[r2SCAN shifted to the HSE06 gap] NaTaS6 (Cc): refractive index for 589 nm light polarised at an angle of 18° to the a-axis = 2.62, refractive index along the b axis at 589 nm = 2.66, refractive index (589 nm, 26° from c) = 2.80
[r2SCAN+rVV10 shifted to the HSE06 gap] Sr3SnN (No. 12): refractive index for 589 nm light polarised at an angle of 42° to the a-axis = 2.45, refractive index along the b axis at 589 nm = 3.68, refractive index (589 nm, 27° from c) = 4.23